Simulation summary

r2SCAN run on rock-salt TiN (Fm-3m), (100) surface finished: work function = 2.74 eV [experimental value: TiN (Fm-3m): work function = 4.5 eV (approximate value)]
r2SCAN run on Ge3 Y5 (P63/mcm), (11-22) face finished: work function = 3.24 eV
r2SCAN run on ordered Ba0.5Sr0.5Pb3 (R-3m), (0001) face finished: work function = 3.54 eV
r2SCAN run on ordered Mn3Ge0.5Si0.5 (P4/mmm), (112) face finished: work function = 4.48 eV